First-principles data

the Pt vacancy on Si-terminated I4/mmm Pt2Si(110), ideal cut, lowest-energy termination
functional: DFT (PBEsol)
remark: the same calculation in r2SCAN missed its lab check on pure metals' adatoms
barrier height for migration along the [-110] direction: 1.01 eV
diffusion activation energy Q = E_f + E_m along [-110], stoichiometric crystal at 300 °C: 1.60 eV

diffusion of the interstitial H in bulk IrAl
functional: DFT (r2SCAN)
remark: this method missed its lab check
barrier to migration: 0.56 eV

cubic titanium(IV) carbide (Fm-3m), vacancy-mediated K diffusion, replacing titanium, with a titanium-site vacancy as its partner
functional: PBEsol on r2SCAN geometries
remark: not checked against measurements; an upper bound; a lower path may be missing; activation energies built on it missed their lab check
migration barrier in all three dimensions: 5.47 eV
E_saddle,max (solute hops) − E_min (solute–vacancy pair): 1.39 eV

IrSi (Pnma), Be migration by the interstitial mechanism, axes b < a < c
functional: optB86b-vdW on r2SCAN geometries
remark: not checked against measurements
migration barrier in all three dimensions: 1.58 eV
formation energy of the highest transition state for Be migration, referenced to bulk Be: 1.45 eV

hexagonal La2O3 (P-3m1), Pt migration by the interstitial mechanism, path: the lowest for long-range travel within one plane, charge 0
functional: DFT (PBEsol)
remark: not checked against measurements
activation barrier for hopping: 0.88 eV

TaN (P-62m), Ti migration by the vacancy mechanism, on Ta's site, paired with a vacancy of Ta
functional: RPBE on r2SCAN geometries
remark: not checked against measurements; activation energies built on it missed their lab check
E_m in the (001) plane: 3.65 eV
upper-bound activation energy for migration in three dimensions: 3.67 eV
E_saddle,max (solute hops) − E_min (solute–vacancy pair): 2.60 eV

Nb2N (P-31m), Ga migration by the vacancy mechanism, on Nb's site, paired with a vacancy of Nb
functional: RPBE on r2SCAN geometries
remark: not checked against measurements; activation energies built on it missed their lab check
E_m in the (001) plane: 3.04 eV
upper-bound activation energy for migration in three dimensions: 3.44 eV
E_saddle,max (solute hops) − E_min (solute–vacancy pair): 0.50 eV

HfSiO4 (I41/amd), Ge migration by the interstitial mechanism, path: the lowest for long-range travel along one line, charge +4
functional: hybrid DFT (HSE06)
remark: depends on the cell's size; not checked against measurements
activation barrier for hopping: 1.19 eV

diffusion of the pair of substitutional Si and a vacancy on Al sites in bulk Al3Sc
functional: RPBE
remark: the same calculation in r2SCAN missed its lab check
barrier to migration: 0.99 eV

cubic boron monoarsenide (F-43m), Mn diffusing interstitially, path: the lowest for long-range travel, charge +1
functional: hybrid DFT (HSE06)
remark: not checked against measurements
activation barrier for hopping: 1.56 eV
volume of migration, defined as +∂E_m/∂p: 5.2 Å^3
lowest slope of migration energy vs. tensile biaxial strain in the (001) plane among hop orientations: -81 meV/%
maximum ∂E_m/∂ε_biax over orientations, (001) plane, tensile strain positive: -66 meV/%
smallest signed change in migration barrier per unit tensile strain over all orientations, uniaxial stress along [110]: -126 meV/%
upper limit over orientations of the slope of hopping barrier versus tensile strain, uniaxial loading along [110]: 46 meV/%

HfN (Fm-3m), Ge migration by the vacancy mechanism, on N's site, paired with a vacancy of N
functional: optB86b-vdW on r2SCAN geometries
remark: not checked against measurements; activation energies built on it missed their lab check
migration barrier in all three dimensions: 3.62 eV
E_saddle,max (solute hops) − E_min (solute–vacancy pair): 3.62 eV

tetragonal dititanium nitride (P4_2/mnm), vacancy-mediated Rh diffusion, replacing titanium, with a titanium-site vacancy as its partner
functional: optB86b-vdW on r2SCAN geometries
remark: not checked against measurements; activation energies built on it missed their lab check
migration barrier in all three dimensions: 2.21 eV
E_saddle,max (solute hops) − E_min (solute–vacancy pair): 2.03 eV

diffusion of the pair of substitutional C and a vacancy on Si sites along the coincidence interface of C54 TiSi2(001) with Si-terminated 3C-SiC(111), matched at 3:7 surface cells, rotated by 10.7°, SiC strained by 1.6% and 1%, with a the shortest axis and c the longest
functional: DFT (r2SCAN)
remark: this method missed its lab check; an idealized interface
migration activation energy E_a,m parallel to [110]: 2.35 eV
migration barrier in the plane, perpendicular to [110]: 2.35 eV
lowest activation energy for migration along the boundary minus that in the bulk: 1.01 eV
migration barrier in the easiest direction minus the bulk's, plus the segregation energy: -2.15 eV

cubic yttrium sesquioxide (Ia-3), vacancy-mediated Cl diffusion on the O sublattice, path: the lowest for long-range travel, charge +1
functional: DFT (PBEsol)
remark: a change of spin could lower the barrier; not checked against measurements
activation barrier for hopping: 2.03 eV

diffusion of the Mo vacancy along the (112)[1-10] symmetric tilt grain boundary in C11b MoSi2
functional: DFT (PBEsol)
remark: not checked against measurements
migration activation energy E_a,m parallel to [1-10]: 3.35 eV
migration activation energy E_a,m parallel to [11-1]: 3.71 eV
lowest activation energy for migration along the boundary minus that in the bulk: -2.28 eV
migration barrier in the easiest direction minus the bulk's, plus the segregation energy: -3.29 eV

hexagonal molybdenum monocarbide (P-6m2), vacancy-mediated Be diffusion, replacing carbon, with a carbon-site vacancy as its partner
functional: RPBE on r2SCAN geometries
remark: not checked against measurements; activation energies built on it missed their lab check
E_m in the (001) plane: 2.21 eV
upper-bound activation energy for migration in three dimensions: 4.02 eV
E_saddle,max (solute hops) − E_min (solute–vacancy pair): 0.82 eV

θ-aluminum(III) oxide (C2/m), Fe diffusing interstitially, path: the lowest for long-range travel along one line, charge +1
functional: DFT (PBEsol)
remark: not checked against measurements
activation barrier for hopping: 0.23 eV
volume of migration, defined as +∂E_m/∂p: 0.2 Å^3

rutile germanium(IV) oxide (P4_2/mnm), vacancy-mediated Cl diffusion on the O sublattice, path: the lowest for long-range travel, charge +1
functional: DFT (PBEsol)
remark: not checked against measurements
activation barrier for hopping: 3.65 eV
volume of migration, defined as +∂E_m/∂p: 17.6 Å^3
slope of migration energy vs. tensile biaxial strain in the (001) plane: -291 meV/%
smallest signed change in migration barrier per unit tensile strain over all orientations, uniaxial stress along [100]: -106 meV/%
upper limit over orientations of the slope of hopping barrier versus tensile strain, uniaxial loading along [100]: -38 meV/%

hexagonal niobium disilicide (P6_222), Re diffusing interstitially
functional: optB86b-vdW on r2SCAN geometries
remark: not checked against measurements
migration barrier in all three dimensions: 1.41 eV
formation energy of the highest transition state for Re migration, referenced to bulk Re: 5.22 eV

cubic gold dialuminide (Fm-3m), vacancy-mediated Sn diffusion, replacing aluminum, with an aluminum-site vacancy as its partner
functional: RPBE on r2SCAN geometries
remark: not checked against measurements; activation energies built on it missed their lab check
migration barrier in all three dimensions: 0.89 eV
E_saddle,max (solute hops) − E_min (solute–vacancy pair): 0.81 eV

cubic Mo3Al (Pm-3n), vacancy-mediated Ti diffusion, replacing molybdenum, with a molybdenum-site vacancy as its partner
functional: RPBE on r2SCAN geometries
remark: not checked against measurements; an upper bound; activation energies built on it missed their lab check
migration barrier in all three dimensions: 3.31 eV
E_saddle,max (solute hops) − E_min (solute–vacancy pair): 2.75 eV

hexagonal hafnium diboride (P6/mmm), vacancy-mediated Ti diffusion, replacing hafnium, with a hafnium-site vacancy as its partner
functional: PBEsol on r2SCAN geometries
remark: not checked against measurements; activation energies built on it missed their lab check
E_m in the (001) plane: 6.42 eV
upper-bound activation energy for migration in three dimensions: 9.01 eV
E_saddle,max (solute hops) − E_min (solute–vacancy pair): 5.80 eV

diffusion of the pair of substitutional Ge and a vacancy on Si sites along the (114)[1-10] symmetric tilt grain boundary in C11b WSi2
functional: RPBE
remark: not checked against measurements
migration activation energy E_a,m parallel to [1-10]: 1.79 eV
migration activation energy E_a,m parallel to [22-1]: 2.62 eV
lowest activation energy for migration along the boundary minus that in the bulk: 1.04 eV

diffusion of the pair of substitutional Mn and a vacancy on Si sites along the (110) twin boundary in MnP-type NiSi
functional: DFT (r2SCAN)
remark: not checked against measurements; a path might leave an antisite behind
migration activation energy E_a,m parallel to [001]: 1.81 eV
migration activation energy E_a,m parallel to [1-10]: 1.81 eV
lowest activation energy for migration along the boundary minus that in the bulk: 0.51 eV
migration barrier in the easiest direction minus the bulk's, plus the segregation energy: -0.80 eV